Within DFT (LDA), MnTeF (P3m1) (in the unit cell of MnSeF) is found to have a net moment of 1.40 μB per atom.